Simulation summary

## CuPtZr4 (I422)
r2SCAN meta-GGA results
electronic density of states near the Fermi level (within about 0.2 eV): 0.991 states/eV per atom
directionally averaged bare plasma frequency: 3.086 eV
unscreened plasma energy in the basal plane: 2.846 eV
c-axis Drude plasma frequency: 3.518 eV
bulk resistivity × MFP, directional mean: 15.06 10⁻¹⁶ Ω m²
basal-plane ρλ: 17.65 10⁻¹⁶ Ω m²

## LaCaN4 (C2), same cell size and shape as SrLaN4
SCAN+rVV10 results
electronic density of states near the Fermi level (within about 0.2 eV): 0.502 states/eV per atom

## L12 Pt3Zr (Pm-3m), +1.5% equibiaxial strain in (001), other strain components zero
MS-B86bl results
electronic density of states near the Fermi level (within about 0.2 eV): 0.130 states/eV per atom
strain energy: 11.88 meV per atom
average in-plane stress (tensile positive): 7.654 GPa

## RuY2Te (R-3m)
DFT-LDA results
electronic density of states near the Fermi level (within about 0.2 eV): 0.511 states/eV per atom